We ran r2SCAN on thallium barium tin telluride (Tl₂BaSn₂Te₄) (#12) (-3% [010] uniaxial strain) and found that its longest Ba bond length in the first coordination shell is 3.490 angstrom and its ⟨ε⊥⟩ is 0.835 %.

We ran r2SCAN on barium copper oxide (BaCu₃O₄) (#65) ((010) plane strained biaxially by +2%) and found that its longest Ba bond length in the first coordination shell is 2.847 angstrom and its strain perpendicular to the (010) plane is -0.970 %.